Simulation summary

surface reaction Ir(CH$_{2}$CHCH$_{2}$)$_{2}$(ads) + O(ads) → Ir(CH$_{2}$CHCH$_{2}$)(ads) + CH$_{2}$CH(CH$_{2}$)O(ads) on Ir(100) / RPBE//rev-vdW-DF2 (remark: only an estimate, as no saddle converged) / activation barrier from the separately adsorbed reactants 2.81 eV
the reaction HfNI2* + H* → HfNI* + HI* on Hf/N-terminated HfN(100) / r2SCAN+rVV10//rev-vdW-DF2 (remark: the same calculation in rev-vdW-DF2 missed its lab check; close to its periodic image, so may depend on the cell's size; freeing the products takes more than this barrier; the path's real top is probably higher; only an estimate, as no saddle converged; a reactant or product has no intact minimum) / activation barrier from the separately adsorbed reactants 3.22 eV
cyclo[CH(O)CH$_{2}$CH$_{2}$CHCHCH$_{2}$CH$_{2}$CH]_ad + O_ad → cyclo[CCH(O)CH$_{2}$CH$_{2}$CHCHCH$_{2}$CH$_{2}$]_ad + OH_ad on the (100) surface of Rh / optB88-vdW//rev-vdW-DF2 (remark: the same calculation in rev-vdW-DF2 missed its lab check) / activation barrier from the separately adsorbed reactants 0.83 eV
reaction Cu(P(CH3)3)(acac)* + H* → Cu(P(CH3)3)* + Hacac* on Al/Cu-terminated θ-CuAl2(101), Hacac: acetylacetone (enol), acac: acetylacetonate / rev-vdW-DF2 (remark: this method missed its lab check; only an estimate, as no saddle converged) / activation barrier from the separately adsorbed reactants 0.77 eV
surface reaction N$_{2}$H$_{4}$(ads) + Cl(ads) → NH$_{2}$NH(ads) + HCl(ads) on Mo(321) bearing 7.2 preadsorbed Cl per nm², slab area 1.11 × 10⁻¹⁴ cm² per cell / r2SCAN+rVV10//rev-vdW-DF2 (remark: the same calculation in rev-vdW-DF2 missed its lab check on clean surfaces' barriers; the barrier may be too high, as the path starts above the reactants' lowest state) / activation barrier from the separately adsorbed reactants 1.81 eV / reverse activation barrier from the separately adsorbed products 0.16 eV
AlH$_{2}$* + CuI* → AlH$_{2}$I* + Cu* over Al/Cu-terminated η2-CuAl(001), axes labelled so that b < c < a / RPBE//rev-vdW-DF2 (remark: the saddle is only one stage's, and another may be higher; DFT didn't follow the whole path) / activation barrier from the separately adsorbed reactants 0.45 eV
the reaction MoCl5* + SiH3* → MoCl4* + SiH3Cl* on Mo/Si-terminated tetragonal MoSi2(110) / RPBE//rev-vdW-DF2 / activation barrier from the separately adsorbed reactants 0.66 eV
the reaction Ni(CH2CHCH2)(Cp)* + H* → Ni(Cp)* + CH3CHCH2* on Ni-terminated δ-Ni2Si(100) (axes b < a < c) precovered with 7.6 H per nm², 1.05 nm² cell / optB88-vdW//rev-vdW-DF2 (remark: the same calculation in rev-vdW-DF2 missed its lab check on clean surfaces' barriers; the layer rearranges into a higher form than its reference, and a lower one may exist; an adsorbate's ring lies on the surface, and has nearly left its metal; the barrier may be too low, as DFT didn't follow the whole path; DFT didn't follow the whole path) / activation barrier from the separately adsorbed reactants 0.72 eV
surface reaction H$_{2}$O(ads) + Cl(ads) → HCl(ads) + OH(ads) on Ru(0001) bearing 5.9 preadsorbed Cl per nm², slab area 1.02 × 10⁻¹⁴ cm² per cell / r2SCAN+rVV10//rev-vdW-DF2 (remark: the same calculation in rev-vdW-DF2 missed its lab check on clean surfaces' barriers) / activation barrier from the separately adsorbed reactants 1.53 eV / reverse activation barrier from the separately adsorbed products 0.23 eV